Y_Hf–V_O complex at the 180° (100) domain wall in orthorhombic Pca2_1 Hf0.5Zr0.5O2, opposite tetragonal pattern in the two domains, no polar-layer offset, cation species alternating plane by plane along [001], defect complex of charge +1 at fractional coordinates (0, 0, 0) and (-0.25, -0.25, -0.25) of the nonpolar parent phase, 3-fold oxygen site, one complex per 51 Å² of wall by r2SCAN+rVV10 (remark: the defect changes its form as the wall passes) => shortest bond length of Y in the energetically favoured domain 2.25 angstrom, net Bader charge of Y in the lower-energy domain 2.26 e
Y in place of Al paired with O in place of N at the 180° domain wall on (11-20) in wurtzite AlN, the armchair inversion boundary, charge +1, defect at (0.333, 0.667, 0) and (-0.333, 0.333, 0) of the non-polar parent's cell, one defect per 107 Å² of wall by r2SCAN+rVV10 => shortest Y bond length at the most stable site at the domain wall 2.11 angstrom, QB(Y), lowest-energy site at the wall 2.00 e, shortest O bond length at the most stable site at the domain wall 1.85 angstrom, QB(O), lowest-energy site at the wall -1.73 e, shortest bond length of Y in the energetically favoured domain 2.13 angstrom, net Bader charge of Y in the lower-energy domain 2.00 e
Y in place of Hf at the 180° domain wall on (010) in polar orthorhombic (Pca21) HfO2, with the tetragonal pattern kept and the polar layers in register, charge -1, defect at (0, 0, 0) of the non-polar parent's cell, one defect per 53 Å² of wall by r2SCAN+rVV10 => shortest Y bond length at the most stable site at the domain wall 2.15 angstrom, QB(Y), lowest-energy site at the wall 2.25 e, shortest bond length of Y in the energetically favoured domain 2.15 angstrom, net Bader charge of Y in the lower-energy domain 2.25 e
Y in place of Zr paired with a vacancy of O at the 180° domain wall on (010) in polar orthorhombic (Pca21) ZrO2, with the tetragonal pattern kept and the polar layers in register, charge +1, defect at (0, 0, 0) and (-0.25, -0.25, 0.25) of the non-polar parent's cell, 3-fold O site, one defect per 54 Å² of wall by r2SCAN+rVV10 => shortest Y bond length at the most stable site at the domain wall 2.19 angstrom, QB(Y), lowest-energy site at the wall 2.24 e, shortest bond length of Y in the energetically favoured domain 2.18 angstrom, net Bader charge of Y in the lower-energy domain 2.22 e
Y in place of Al at the 180° domain wall on (10-10) in wurtzite AlN, the zigzag inversion boundary IDB*, charge 0, one defect per 93 Å² of wall by r2SCAN+rVV10 => shortest Y bond length at the most stable site at the domain wall 2.14 angstrom, QB(Y), lowest-energy site at the wall 1.97 e, shortest bond length of Y in the energetically favoured domain 2.15 angstrom, net Bader charge of Y in the lower-energy domain 1.96 e